Simulation summary

Crystal; Space group; Functional; Mean distance from the P site to its 4 nearest neighbours [Å]
Ga2Al2PSb3; C2, #5; DFT (r2SCAN); 2.404